Computed values

HSE predicts that GaAlN2 [P3m1] has a strength of the strongest infrared line in HSE06 of 1406 km/mol per formula unit, a strength per volume of all the infrared lines in HSE06 of 90.31 km/mol per Å³, a share of the strongest infrared line in the strength of all, in HSE06 of 36 % and a highest vibration at Γ, without the longitudinal shift, in HSE06 of 728 cm⁻¹.